Computed values

Q: What does r²SCAN give for Au7AgPdSn3 (Imm2)?
A: The calculated Eg is 0.00 eV.

Q: What does GGA-PBEsol give for Sc2GaAl3 (R-3m, rhombohedral)?
A: The K0 is 93 GPa.

Task: estimate the GGA-PBEsol result for K2ZrPoO6 (P4/mmm, tetragonal) (P4/mmm order with 67% unlike pairs).
Answer: electronic density of states near the Fermi level (within about 0.4 eV) 0.381 states/eV per atom and total energy with respect to the Fm-3m-ordered phase 40.39 meV per atom

Q: What does EAM (force field) give for FePt6Au (I4/mmm)?
A: The Debye temperature from elastic wave velocities is 252.7 K.

Task: estimate the r2SCAN+D3(BJ) result for W2Mo2S2Te5Se (Cm) (+1.5% biaxial strain in the (001) plane).
Answer: hole effective mass mh* harmonically averaged over directions 1.397 mₑ, strain energy per atom 5.664 meV per atom and average of the two in-plane principal stresses (tension taken as positive) 2.605 GPa

Q: What does PET-OMat-S (machine-learned potential) give for YLi2Sn2 (P4/nmm, tetragonal)?
A: The GH is 21.42 GPa, the modulus of elasticity (Hill average) is 55.10 GPa, the elastic tensor component C11 is 65.80 GPa, the elastic tensor component C12 is 51.70 GPa, the elastic tensor component C13 is 26.58 GPa and the elastic tensor component C33 is 55.77 GPa.

Task: estimate the HSE result for W3MoO12 (I4mm) (-1.2% uniaxial strain along [100]).
Answer: mean atomic volume 13.8 Å³ per atom

Q: What does r²SCAN give for PbZn5Te6 (P3m1, trigonal)?
A: The lattice parameter along the a axis is 4.352 angstrom, the cell length c is 22.71 angstrom, the theoretical density is 5.793 g/cm^3 and the average nearest-neighbor distance ⟨dNN⟩ is 2.685 angstrom.

Q: What does v2-sregTM give for VPt3 (Pm-3m, cubic) (remark: doubtful)?
A: The mean carrier speed at the Fermi energy is 2.739 10⁵ m/s.

Q: What does HSE give for TiIn3C3 (P6_3/mmc, hexagonal) (remark: doubtful: a missing or small moment may come from starting with too little spin, or none)?
A: The calculated Eg is 0.00 eV.

Q: What does GGA-PBEsol give for BaSrBi4O12 (C2/m) (-0.8% biaxial strain in the (001) plane)?
A: The electron effective mass m* is 0.40 mₑ.

Task: estimate the GGA-PBEsol result for MgZn4Se2Te3 (R3m) (-2% uniaxial strain along [11-20]).
Answer: electron effective mass m* 0.10 mₑ